Crystal, Symmetry, System, Functional, Remark, Result
amorphous InGaZnO4 with an amorphous SiO2 overlayer, -, Si atom (bonded to 4 O at 1.61 to 1.65 Å; 0.2 Å into the amorphous SiO2 from the interface) in a stack, HSE06, one small model of the interface, IAO partial charge on Si in the ground state 1.76 e
Rh(C2H4)2Cp adsorbed on Al/Rh-terminated RhAl(110), -, -, detailed balance with unit sticking on optB88-vdW//rev-vdW-DF2, the same calculation in rev-vdW-DF2 missed its lab check on binding energies, log10(k_d/s⁻¹) for desorption at 200 °C 8.9; log10(k_d/s⁻¹) for desorption at 300 °C 10.3; log10(k_d/s⁻¹) for desorption at 400 °C 11.2
WSi2, -, "(3 2 -1)-oriented surface, C11b structure, unreconstructed, vicinal to (110), third lowest-energy edge termination in PBEsol at midway chemical potentials, whose least coordinated atom is W with 5 neighbours, with 1 fewer Si atom per period than the crystal and its terraces would have", LDA on rescaled PBEsol geometries, not checked against measurements, work function Φ 4.31 eV
amorphous InGaZnO4, -, "O atom (bonded to 2 In, 1 Ga and 1 Zn; 3.18 Å from the defect) at an O vacancy (charge +2; the missing O was bonded to 1 In, 1 Ga and 1 Zn; nearest metals In at 2.1 Å, Ga at 2.3 Å, Zn at 2.4 Å, In at 3.0 Å and In at 3.4 Å)", r²SCAN, such values missed their lab check; a learned potential made the glass, oxygen-17 quadrupolar coupling C_Q -2.75 MHz; asymmetry parameter η of the electric field gradient tensor 0.88
the gas-phase reaction CrI2 → CrI + I, -, -, r2SCAN-D4//PBE0-D3(BJ), -, bond-breaking enthalpy at 298 K 240.7 kJ/mol
"W (110), bare", -, "(cyclopentadienyl)tris(dimethylamido)hafnium adsorbed on a full inhibitor layer of bis(dimethylamino)dimethylsilane (bound by SiMe2(NMe2)2 → SiC4H12N* + C2H6N*; 1.3 per nm²), 1.48 nm² of surface per supercell", transition-state theory on r2SCAN+rVV10, not checked against measurements; with estimated vibrations, "Arrhenius activation energy of molecular desorption at 250 °C 0.64 eV; log10 of the pre-exponential for desorption of the adsorbed molecule without reaction, in s⁻¹, at 250 °C 19.1; log10 k_des (k_des in s⁻¹) for desorption of the intact molecule at 150 °C 11.4; log10 k_des (k_des in s⁻¹) for desorption of the intact molecule at 250 °C 12.9"
otherwise H-terminated 4H-SiC(000-1), -, "reaction CH3Cl(g) → CH3* + Cl* (dissociative adsorption) at two neighbouring top atoms (bare C and bare C), slab model with a 0.98 nm² lateral cell", RPBE//r2SCAN+rVV10, r2SCAN+rVV10 missed its lab check on barriers; a higher saddle may lie on the way; a spin crossing wasn't calculated, "activation energy with respect to the adsorbed reactant 1.21 eV; transition-state energy relative to the separated reactants 1.27 eV; reverse barrier height E_b,rev 3.94 eV; overall activation energy, largest rise from any state to a later one 1.27 eV"
dissociation of Mo(NH)Cl2* into MoCl2* and NH* on Mo/N-terminated β-Mo2N(001), -, -, harmonic transition-state theory on optB88-vdW//rev-vdW-DF2, the same calculation in rev-vdW-DF2 missed its lab check on barriers, "200 °C forward rate constant, log10(k/s⁻¹) 2.2; 300 °C forward rate constant, log10(k/s⁻¹) 4.0; 400 °C forward rate constant, log10(k/s⁻¹) 5.2; log10 of the backward rate constant in site⁻¹ s⁻¹ at 300 °C and unit coverages 2.8"
"m-HfO2 (001) slab in vacuum (P21/c, 6 cation layers)", -, each face with 1 O exchanged for NH per 26 Å², r2SCAN+rVV10, not checked against measurements; sensitive to the arrangement of H; the k-mesh can miss a band edge, ionization energy averaged over both surfaces 5.61 eV; E_vac − E_CBM averaged over both faces 2.26 eV; calculated E_gap (counting any surface states) 3.34 eV
amorphous Al2O3 with 7.2 OH per nm², -, "MoO2Cl2 adsorbed on a full inhibitor layer of acetylacetone (enol) (bound by Hacac + OH* → C5H7O2* + H2O; 3.6 per nm²), less one molecule per cell,, 1.11 nm² cell", rev-vdW-DF2//r2SCAN+rVV10, not checked against measurements; it binds more strongly between the inhibitors; one patch of a glass that a learned potential made; the slab has a lower form, E_ads of the molecule (negative = bound) -0.30 eV
gaseous BrF, -, name: bromine monofluoride, ωB97X-D3(BJ), -, Br Hirshfeld charge 0.13 e; F Hirshfeld charge -0.13 e
dimerized Si(100) (2×1) precovered with one H per dimer atom and loaded with an additional 3.4 HF per nm², -, "recoil ejection of SiF3 from the surface, center-of-mass impulse on SiF3 along the outward normal, with its Si atom 1.08 Å below the highest atom and 1 Si-Si bond to the substrate, cell area 1.18 nm², T = 0 K", r²SCAN, this method missed its lab check on differences between elements' cohesive energies, energy to remove a neutral SiF3 fragment to infinity without any relaxation 3.20 eV
an interstitial O2 molecule in amorphous In-Ga-Zn oxide (In:Ga:Zn = 10:1:1), -, "at a site beside a void where it rests at charge 0 as a triplet O2 molecule, with O bonded to no metal, and O bonded to no metal, Fermi level at the conduction band minimum, against O2 gas", HSE06, "a learned potential made the glass; not checked against measurements, and a related check on crystals missed; without dispersion; one site in one model; includes a lasting rearrangement of the glass", energy of formation for charge state -2 0.72 eV
gas-phase reaction CoCp(CO)2 → CoCp(CO) + CO, -, -, ωB97M-V//PBE0-D3(BJ), "this method missed its lab check; unsure, as CCSD(T) disagrees", ΔH_r(T = 298 K) 111.3 kJ/mol
zinc-blende SiGe, F-43m, "interstitial F, an ordered alloy, net spin 0 μB at charge +1 and 1 μB at charge 0", HISS + one-dimensional multiphonon theory with HSE06 coupling, "the same atoms are lower as another defect; one charge is never the lowest (negative U); from an extrapolated curve; near or past the s-wave limit, so it only shows fast capture; such values missed their lab check badly, and real capture can be far faster", direct MPE electron capture cross section at room temperature (initial charge +1) 5.6e-13 cm²
gas-phase abstraction pathway from HfF4 + SiH3 to HfF3 + SiH3F, -, -, CCSD(T)//ωB97X-D3(BJ), the same calculation in ωB97M-V missed its lab check on transition metals' reaction enthalpies; strong spin-orbit coupling is left out, ΔH_r(T = 298 K) 37.4 kJ/mol